Computed values

According to PET-MAD, harmonic, on a structure that the potential relaxed and DFT didn't, Bi2PtO6 in P312 has a lowest optical phonon at Γ (negative if imaginary) by a learned potential of 65 cm⁻¹, a highest phonon at Γ without the LO shift by a learned potential of 612 cm⁻¹, a lowest phonon among the waves that double the cell (negative if imaginary) by a learned potential of 33 cm⁻¹, a most imaginary phonon (negative, or 0 if there is none) by a learned potential of 0 cm⁻¹, a top of the phonon spectrum by a learned potential of 631 cm⁻¹ and a mean phonon frequency by a learned potential of 323 cm⁻¹.

According to PET-MAD, harmonic, on a structure that the potential relaxed and DFT didn't, AuInGa2O6 in Cmmm has a lowest optical phonon at Γ (negative if imaginary) by a learned potential of 67 cm⁻¹, a highest phonon at Γ without the LO shift by a learned potential of 741 cm⁻¹, a lowest phonon among the waves that double the cell (negative if imaginary) by a learned potential of 30 cm⁻¹, a most imaginary phonon (negative, or 0 if there is none) by a learned potential of 0 cm⁻¹, a top of the phonon spectrum by a learned potential of 780 cm⁻¹ and a mean phonon frequency by a learned potential of 351 cm⁻¹.

At the PET-MAD, harmonic, on a structure that the potential relaxed and DFT didn't level, CaScCF in Pmmn shows a lowest optical phonon at Γ (negative if imaginary) by a learned potential of 129 cm⁻¹, a highest phonon at Γ without the LO shift by a learned potential of 527 cm⁻¹, a lowest phonon among the waves that double the cell (negative if imaginary) by a learned potential of 73 cm⁻¹, a most imaginary phonon (negative, or 0 if there is none) by a learned potential of 0 cm⁻¹, a top of the phonon spectrum by a learned potential of 611 cm⁻¹ and a mean phonon frequency by a learned potential of 285 cm⁻¹.

At the PET-MAD, harmonic, on a structure that the potential relaxed and DFT didn't level, Mg2ZrO3 in P-4m2 shows a lowest optical phonon at Γ (negative if imaginary) by a learned potential of 18 cm⁻¹, a highest phonon at Γ without the LO shift by a learned potential of 751 cm⁻¹, a lowest phonon among the waves that double the cell (negative if imaginary) by a learned potential of -153 cm⁻¹, a most imaginary phonon (negative, or 0 if there is none) by a learned potential of -153 cm⁻¹ and a top of the phonon spectrum by a learned potential of 751 cm⁻¹.

According to PET-MAD, harmonic, on a structure that the potential relaxed and DFT didn't, YAuF6 in P4/mnc has a lowest optical phonon at Γ (negative if imaginary) by a learned potential of 38 cm⁻¹, a highest phonon at Γ without the LO shift by a learned potential of 631 cm⁻¹, a lowest phonon among the waves that double the cell (negative if imaginary) by a learned potential of 21 cm⁻¹, a most imaginary phonon (negative, or 0 if there is none) by a learned potential of 0 cm⁻¹, a top of the phonon spectrum by a learned potential of 631 cm⁻¹ and a mean phonon frequency by a learned potential of 262 cm⁻¹.

At the PET-MAD, harmonic, on a structure that the potential relaxed and DFT didn't level, Mg3VN2Se2 in Pca2_1 shows a lowest optical phonon at Γ (negative if imaginary) by a learned potential of 32 cm⁻¹, a highest phonon at Γ without the LO shift by a learned potential of 881 cm⁻¹, a lowest phonon among the waves that double the cell (negative if imaginary) by a learned potential of 17 cm⁻¹, a most imaginary phonon (negative, or 0 if there is none) by a learned potential of 0 cm⁻¹, a top of the phonon spectrum by a learned potential of 881 cm⁻¹ and a mean phonon frequency by a learned potential of 286 cm⁻¹.

At the a learned potential, harmonic, on a structure that the potential relaxed and DFT didn't level, CaSi2Sb in P2_1 shows a lowest optical phonon at Γ (negative if imaginary) by a learned potential of -29 cm⁻¹, a highest phonon at Γ without the LO shift by a learned potential of 521 cm⁻¹, a lowest phonon among the waves that double the cell (negative if imaginary) by a learned potential of -29 cm⁻¹, a most imaginary phonon (negative, or 0 if there is none) by a learned potential of -29 cm⁻¹ and a top of the phonon spectrum by a learned potential of 521 cm⁻¹.

According to PET-MAD, harmonic, on a structure that the potential relaxed and DFT didn't, Pt2ScInTe5 in C2/m has a lowest optical phonon at Γ (negative if imaginary) by a learned potential of 21 cm⁻¹, a highest phonon at Γ without the LO shift by a learned potential of 233 cm⁻¹, a lowest phonon among the waves that double the cell (negative if imaginary) by a learned potential of 12 cm⁻¹, a most imaginary phonon (negative, or 0 if there is none) by a learned potential of 0 cm⁻¹, a top of the phonon spectrum by a learned potential of 233 cm⁻¹ and a mean phonon frequency by a learned potential of 113 cm⁻¹.

At the PET-MAD, harmonic, on a structure that the potential relaxed and DFT didn't level, Pd2InSi in P2_1/m shows a lowest optical phonon at Γ (negative if imaginary) by a learned potential of 57 cm⁻¹, a highest phonon at Γ without the LO shift by a learned potential of 344 cm⁻¹, a lowest phonon among the waves that double the cell (negative if imaginary) by a learned potential of -43 cm⁻¹, a most imaginary phonon (negative, or 0 if there is none) by a learned potential of -43 cm⁻¹ and a top of the phonon spectrum by a learned potential of 349 cm⁻¹.

At the PET-OMat, harmonic, on a structure that the potential relaxed and DFT didn't level, Ni2TiSiO6 in P2_1/c shows a lowest optical phonon at Γ (negative if imaginary) by a learned potential of 95 cm⁻¹, a highest phonon at Γ without the LO shift by a learned potential of 1021 cm⁻¹, a lowest phonon among the waves that double the cell (negative if imaginary) by a learned potential of 64 cm⁻¹, a most imaginary phonon (negative, or 0 if there is none) by a learned potential of 0 cm⁻¹, a top of the phonon spectrum by a learned potential of 1029 cm⁻¹ and a mean phonon frequency by a learned potential of 404 cm⁻¹.

At the PET-MAD, harmonic, on a structure that the potential relaxed and DFT didn't level, Ga2Sn2O5 in Pbcn shows a lowest optical phonon at Γ (negative if imaginary) by a learned potential of 8 cm⁻¹, a highest phonon at Γ without the LO shift by a learned potential of 668 cm⁻¹, a lowest phonon among the waves that double the cell (negative if imaginary) by a learned potential of 6 cm⁻¹, a most imaginary phonon (negative, or 0 if there is none) by a learned potential of 0 cm⁻¹, a top of the phonon spectrum by a learned potential of 683 cm⁻¹ and a mean phonon frequency by a learned potential of 324 cm⁻¹.

At the a learned potential, harmonic, on a structure that the potential relaxed and DFT didn't level, CoCu2GeAs3 in P-1 shows a lowest optical phonon at Γ (negative if imaginary) by a learned potential of -11 cm⁻¹, a highest phonon at Γ without the LO shift by a learned potential of 337 cm⁻¹, a lowest phonon among the waves that double the cell (negative if imaginary) by a learned potential of -33 cm⁻¹, a most imaginary phonon (negative, or 0 if there is none) by a learned potential of -33 cm⁻¹ and a top of the phonon spectrum by a learned potential of 338 cm⁻¹.